First-principles data

When a P dopant on a Si site adjacent to a F dopant on an O site in alpha-quartz silicon dioxide in P3221, #154 (charge +1, spin 1/2, about C1 symmetry, nucleus: O with 1 P at 1.53 Å and 1 Si at 1.68 Å, 1.53 Å from the atom with the most spin) is calculated with HSE06 (remark: this charge is never the stable one), the ¹⁷O isotropic hyperfine coupling constant is -61.9 MHz, the electron–nuclear dipolar coupling constant T for ¹⁷O (A∥ = A_iso + 2T) is -19.0 MHz, the ¹⁷O quadrupole coupling constant is -7.17 MHz, the nuclear quadrupole coupling asymmetry η is 0.17, the Voronoi atomic spin population ρ is 0.103 electrons and the PAW-sphere s spin population of the atom is 0.007 electrons.